Simulation summary

Within r2SCAN+rVV10 on rescaled r2SCAN geometries, the Cl_i defect in TaN (P-6m2) (ground-state site, kick-out geometry with Cl on the N site, Cl neighbors: 6 Ta and 4 N, matrix N shifted off-lattice, Cl source: HCl, by-product: H2) (remark: not checked against measurements; the small cell strains the interstitial, raising its energy) is found to have a solution energy without ZPE correction of 10.01 eV and a ΔE_sol (with r2SCAN ZPE correction) of 10.04 eV.
The K_Ga defect in GaAl7N8 (Cm) (chemically ordered alloy) was studied in r2SCAN with HSE06 band edges (remark: a further charge may be stable), where its highest stable charge state equals 0.00 e and its lower end of the stable charge-state range equals -2 e.
Within r2SCAN+rVV10//rev-vdW-DF2, AlH3(N(CH3)3) adsorbed on Al-terminated γ-TiAl(110) precovered with 6.6 I per nm² (1.37 nm² cell) (remark: the same calculation in rev-vdW-DF2 missed its lab check on clean surfaces; the layer rearranges into a higher form than its reference, and a lower one may exist; it may split as it lands; may include a further rebuilding of the surface; the slab's lower magnetic state isn't used; it binds differently on the clean surface) is found to have a weakening of adsorption relative to the clean surface (positive if weaker) of 0.83 eV.
An In atom (bonded to 5 O at 2.06 to 2.24 Å) in amorphous In-Ga-Zn oxide (In:Ga:Zn = 1:1:4) (defect-free, quenched sample 5) was studied in HSE06 on r2SCAN geometries (remark: such values missed their lab check, which had only other elements; a learned potential made the glass), where its ¹¹⁵In quadrupolar coupling constant C_Q equals -206 MHz.